Simulation summary

| Compound | Symmetry | Case | Theory | Remark | Result |
|---|---|---|---|---|---|
| monoclinic HfO2 | P2_1/c, no. 14 | niobium–fluorine defect pair (Nb_Hf–F_i), in its lowest form at each charge | r²SCAN | the supercell may bias an open shell's anisotropy; not checked against measurements | sensitivity of the defect formation energy to biaxial tensile strain in the (001) plane, charge state -1, electron chemical potential at the VBM 29 meV/%; strain sensitivity of the charged-state formation energy at the VBM, q = -1, uniaxial tensile stress along [100], signed per unit tensile strain -11 meV/% |
| GaN | - | manganese–zinc defect pair (MnGa–ZnGa), charge -1, spin 2, about Cs symmetry, nucleus: Ga with 4 N at 1.95 Å, 3.2 Å from the atom with the most spin, mean of 2 alike | r2SCAN on HSE06 geometries | the isotropic part lacks core polarization; in a test radical the isotropic part was over 25% off the all-electron value | A_iso(⁶⁹Ga) 11.2 MHz; ⁶⁹Ga anisotropic hyperfine parameter b (A∥ = a + 2b) 0.66 MHz |
| reaction Ir(C2H4)2Cp(g) + 9/4 H2O(g) → Ir(s) + 7/8 CpH(g) + 7/4 C2H4(g) + 9/8 CO2(g) + 21/8 H2(g) | - | - | r2SCAN+rVV10//rev-vdW-DF2 | this method missed its lab check, putting depositions too far uphill | electronic energy of reaction 1.17 eV; reaction free energy at 200 °C with each gas at 1 bar -1.37 eV; reaction free energy at 300 °C with each gas at 1 bar -1.79 eV; reaction free energy at 400 °C with each gas at 1 bar -2.20 eV |
| In-Ga-Zn oxide (amorphous, 2:1:1 metal atomic ratio) | - | O atom (neighbours Ga at 1.82 Å (which has 4 O), Zn at 2.08 Å (4 O), Zn at 2.09 Å (4 O), In at 2.26 Å (4 O); 2.1 Å from the defect) at an O vacancy (charge 0; the missing O was bonded to 1 In and 2 Ga; nearest metals In at 1.6 Å, Ga at 1.7 Å, Ga at 2.2 Å, Zn at 3.4 Å and Zn at 3.5 Å) | LAK ΔSCF on r2SCAN geometries | not checked against measurements; a learned potential made the glass | O 1s core-level binding energy shift relative to the O average in the defect-free film 0.26 eV |
| the product complex of the gas-phase ligand exchange Ta((CH3)3CN)(N(CH3)2)3 + Al(CH3)3 → Ta((CH3)3CN)(N(CH3)2)2(CH3) + Al(N(CH3)2)(CH3)2 | - | singlet | PW6B95-D3(BJ)//ωB97X-D3(BJ) | not checked against measurements | 298 K enthalpy referenced to the isolated reactants -170.3 kJ mol⁻¹ |
| cubic C | Fd-3m, no. 227 | substitutional platinum impurity (PtC), net spin 2 μB at charge 0 and 3 μB at charge -1, in a metastable form at charge 0 | DD-r2SCAN | - | ε(0/1−) − Ev 3.82 eV; Ec − ε(0/1−) 1.77 eV |
| bare Si(100), with buckled dimers (p(2×2)) | - | gain peak (mostly the C-H stretch of CH2 bonded to C and N) in the infrared difference spectrum (after less before, reacting groups only, field normal to the surface, 20 cm-1 line width) of the step Hf(NEtMe)4 → Hf(NEtMe)3* + NEtMe*, 1.2 nm² cell | r2SCAN+rVV10 | the product may have lower forms | harmonic vibrational wavenumber ν̃ 2928 cm^-1 |
| Cl-doped 2H-WSe2 (P63/mmc) with 1.56% of Se sites substituted (5.0×10²⁰ cm⁻³) | - | bulk layered crystal, periodic array of neutral dopants, at the undoped r2SCAN+rVV10 lattice, site symmetry 3m | r2SCAN+rVV10 | not checked against measurements | average distance from Cl to its nearest neighbors 2.500 Å; off-centre displacement of chlorine 0.08 Å; mean bond distance between the atom to be replaced and its first neighbours in the perfect host crystal 2.533 Å |
| GaAs | - | interstitial nitrogen (N_i), net spin 1 μB at charge 0 and 0 μB at charge -1 | DD-r2SCAN | - | ε(0/1−) − Ev 0.94 eV; Ec − ε(0/1−) 0.41 eV |
| aqueous [Pd(C5H7O2)(OH)(H2O)] complex | - | square planar, singlet, ligand bound by 2 carbonyl O; ligand, in any protonation state: acetylacetonate | ωB97M-V/SMD//B3LYP-D4 with no outer waters | - | lowest Wiberg bond order from Pd to the ligand's carbonyl O 0.33; highest Wiberg bond order from Pd to the ligand's carbonyl O 0.39; WBI(Pd–OH) 0.47; Pd–O(water) Wiberg bond order 0.24 |
| rearranged form of bare β-Si3N4(0001) | - | one impact of a neutral 5 eV Cl atom, incident along the normal, aimed at a point 0.1 Å from the highest Si atom, on a line that passes 0.10 Å from Si 0.6 Å below the top and 1.66 Å from N at the top, slab at 0 K | r2SCAN+rVV10 on r2SCAN geometries | not checked against measurements; one trajectory, not a mean | long-term energy change, relaxed Cl-bearing slab and sputtered species at rest, relative to the intact slab plus the free Cl projectile -1.46 eV |
| gaseous SiMe(NCO) | - | name: (isocyanato)(methyl)silicon | G0W0@ωB97X-D3(BJ)//ωB97X-D3(BJ) | not checked against measurements | binding energy of occupied level 9, counted from the highest, with levels of like energy grouped 22.9 eV; binding energy of occupied level 10, counted from the highest, with levels of like energy grouped 28.9 eV; binding energy of occupied level 11, counted from the highest, with levels of like energy grouped 34.1 eV |